Calculated properties

Crystal  Space group  System  Method  Remark  Result
quartz-type GeO2  -  point defect Pt_Ge  r²SCAN  the spin is unsure  unpaired-electron count n_unp at a net charge of +3 1; unpaired-electron count n_unp at a net charge of 0 2; unpaired-electron count n_unp at a net charge of -1 1; unpaired-electron count n_unp at a net charge of -2 0.0; unpaired-electron count n_unp at a net charge of -3 1; local magnetic moment on the Pt atom in charge state +3, within its PAW sphere 0.35 μ_B
ordered Mg0.25Zn0.75Se  P-43m  point defect As_i, atomically ordered alloy  r²SCAN  the spin is unsure; a lower state may be missing; the guest may have taken a host atom's site  unpaired-electron count n_unp at a net charge of +3 0.0
1T-HfS2  P-3m1  interstitial Co  r²SCAN+rVV10  a lower state may be missing  unpaired-electron count n_unp at a net charge of +2 3; unpaired-electron count n_unp at a net charge of +1 2; unpaired-electron count n_unp at a net charge of -1 0.0; local magnetic moment on the Co atom in charge state +2, within its PAW sphere 2.49 μ_B; local magnetic moment on the Co atom in charge state +1, within its PAW sphere 1.89 μ_B
ordered Mg0.5Zn0.5O  Pmc21  point defect Cu_Mg, atomically ordered alloy  r²SCAN  the spin is unsure  unpaired-electron count n_unp at a net charge of +1 2; unpaired-electron count n_unp at a net charge of 0 1; unpaired-electron count n_unp at a net charge of -1 0.0; local magnetic moment on the Cu atom in charge state +1, within its PAW sphere 0.89 μ_B; local magnetic moment on the Cu atom in charge state 0, within its PAW sphere 0.69 μ_B
rhombohedral LaAlO3  -  point defect C_La  r²SCAN  -  unpaired-electron count n_unp at a net charge of +1 0.0; unpaired-electron count n_unp at a net charge of -1 0.0; unpaired-electron count n_unp at a net charge of -2 1; unpaired-electron count n_unp at a net charge of -3 0.0; local magnetic moment on the C atom in charge state -2, within its PAW sphere 0.42 μ_B
cubic Sc2O3  Ia-3  interstitial Si  r²SCAN  the spin is unsure; a lower state may be missing  unpaired-electron count n_unp at a net charge of +1 1